Compound & Space group & experiment & Theory & Bulk modulus B [GPa] \\
\hline
MgIn2Te2Se2 & C2 & - & r2SCAN+rVV10 & 30 \\
SrNi$_{2}$Ga$_{2}$ & P4/nmm, No. 129 & - & r²SCAN & 86 \\
C$_{12}$H$_{8}$CuN$_{6}$O$_{7}$ & C2/c, No. 15 & - & r2SCAN+rVV10 & 21 \\
Pd$_{2}$PtAu & P4/mmm, No. 123 & - & r²SCAN & 193 \\
La$_{3}$Ti$_{2}$N$_{6}$ & I4/mmm, No. 139 & - & r²SCAN & 163 \\
G-phase Zr$_{6}$Co$_{16}$Ge$_{7}$ & - & - & r²SCAN & 175 \\
Ni2InGa & P63/mmc & - & r²SCAN & 139 \\
Ti$_{2}$Ni$_{9}$Si & P4/mmm, No. 123 & - & r²SCAN & 222 \\
Ta$_{6}$W$_{5}$Ru & Immm, No. 71 & - & r²SCAN & 263 \\
Hf$_{4}$AlSi & I422, No. 97 & - & r²SCAN & 132 \\
Zr4InC2Bi & P-6m2 & - & r²SCAN & 126 \\
C$_{4}$H$_{7}$N$_{5}$O & P$\bar{1}$, No. 2 & - & r2SCAN+rVV10 & 20 \\
CaZn$_{2}$Al$_{4}$ & Cmmm, No. 65 & - & r²SCAN & 72 \\
ordered W$_{0.375}$Mo$_{0.625}$ & Cmmm, No. 65 & - & r²SCAN & 290 \\
LaNiGa$_{3}$ & I4mm, No. 107 & - & r²SCAN & 92 \\
CaLa2Si2 & P4/mbm & - & r²SCAN & 59 \\
C15 CaPt$_{2}$ & - & - & r²SCAN & 148 \\
Cr2TiSe6 & C2/m & - & r2SCAN+rVV10 & 40 \\
Co$_{2}$Sn$_{3}$Te$_{3}$ & R$\bar{3}$, No. 148 & - & r²SCAN & 80 \\
NiSO$_{3}$·6H$_{2}$O & R3, No. 146 & - & r2SCAN+U+rVV10 & 40 \\
CaMgGa6 & Pmm2 & - & r²SCAN & 55 \\
MnNiIr$_{2}$ & I$\bar{4}$m2, No. 119 & - & r²SCAN & 254 \\
cubic Na$_{3}$PS$_{4}$ & - & - & r²SCAN & 27 \\
Mg$_{3}$Ga$_{2}$ & P4/mbm, No. 127 & - & r²SCAN & 52 \\
Mg$_{3}$RhAg$_{2}$In$_{3}$ & P$\bar{6}$2m, No. 189 & - & r²SCAN & 76 \\
Si$_{2}$Te & Cmcm, No. 63 & - & r2SCAN+rVV10 & 38 \\
Zr & Ibam, No. 72 & Zr (P63/mmc): bulk modulus 94.9 GPa (298 K) & r²SCAN & 90 \\
Nd3Ni13B2 & P6/mmm & - & r²SCAN & 160 \\
V$_{2}$Cu$_{3}$Ga$_{8}$ & I$\bar{4}$3d, No. 220 & - & r²SCAN & 110 \\
Cs$_{6}$NpO$_{6}$ & R$\bar{3}$, No. 148 & - & r²SCAN & 24 \\
SrMgAuGe$_{2}$ & I$\bar{4}$m2, No. 119 & - & r²SCAN & 66 \\
Ga$_{2}$Ru$_{4}$CrSc & #123 & - & r²SCAN & 221 \\